We ran PBEsol on t-HfO2 (-2.4% (100) biaxial strain) and found that its energy relative to the unstrained structure is 13.93 meV atom⁻¹ and its average in-plane normal stress (+ tensile, − compressive) is -8.707 GPa. When orthorhombic ordered SnS0.5Se0.5 in Pmm2, #25 (uniaxial [010] strain of -1%) is calculated with r2SCAN+rVV10, the energy relative to the unstrained structure is 1.217 meV atom⁻¹ and the applied uniaxial stress (σ > 0 for tension) is -1.488 GPa. When wurtzite LiBr in P63mc, #186 (uniaxial [1-100] strain of -4.5%) is calculated with PET-MAD-S 1.6 (machine-learned potential), the energy relative to the unstrained structure is 2.728 meV atom⁻¹ and the applied uniaxial stress (σ > 0 for tension) is -0.687 GPa. When CeYCo6B4 in P6/mmm (+3% biaxial strain in the (0001) plane, other dimensions held) is calculated with r2SCAN (remark: doubtful), the energy relative to the unstrained structure is 28.81 meV atom⁻¹. We ran MACE-MPA-0 (machine-learned potential) on orthorhombic ordered In0.5Ga0.5P0.75Sb0.25 in Amm2, #38 (+3% (010) biaxial strain, out-of-plane dimension fixed) and found that its energy relative to the unstrained structure is 19.46 meV atom⁻¹ and its average in-plane normal stress (+ tensile, − compressive) is 3.787 GPa. We ran rigid-ion Morse (force field) on cubic Cu2O in Pn-3m, #224 (uniaxial [001] strain of -0.75%) and found that its energy relative to the unstrained structure is -0.028 meV atom⁻¹ and its applied uniaxial stress (σ > 0 for tension) is 0.090 GPa. We ran SevenNet-l3i5 (machine-learned potential) on layered perovskite Li2SrTa2O7 in I4/mmm, #139 (+1.2% (001) biaxial strain) and found that its energy relative to the unstrained structure is 3.676 meV atom⁻¹ and its average in-plane normal stress (+ tensile, − compressive) is 3.958 GPa. We ran PBEsol on rhombohedral ordered Ga0.75Al0.25P in R3m, #160 (+4.5% shear, axes [1-100] and [11-20]) and found that its energy relative to the unstrained structure is 7.110 meV atom⁻¹ and its shear stress component is 2.502 GPa.